Within r²SCAN, orthorhombic Pr3Sn5 (Cmcm) is found to have a colour CIELAB (L*) of 79, a colour CIELAB (a*) of 0.00, a colour CIELAB (b*) of 0.00 and a colour CIELAB (C*) of 0.00.

Within r2SCAN shifted to the HSE06 gap + SOC, trigonal FrRb2At3 (P-3m1) is found to have a refractive index at long wavelengths of 1.82, an electronic permittivity of 3.32, a refractive index at 589 nm of 1.90, a birefringence at long wavelengths of 0.006, a birefringence at 589 nm of 0.008 and a Abbe number of 13.